[HSE06 ΔSCF on r²SCAN+rVV10 geometries] bare m-HfO2(001) surface, surface Hf atom (bonded to 4 O, and to 2 F of the adsorbate; 0.8 Å below the adsorbate-free surface's top heavy atom) beside reacted BF3 (split into BF2 (on Hf and O) and F (on Hf)), θ = 0.95 nm⁻² (remark: its lab check passed, but had no case like this; the surface is metastable, as it has a lower form; its calibration, in a metal, may not carry over; other products may be lower; less sure for a transition metal in a compound): Hf 4f7/2 BE (vs. E_vac of the adsorbate-free surface, one-point calibration to experiment) = 22.39 eV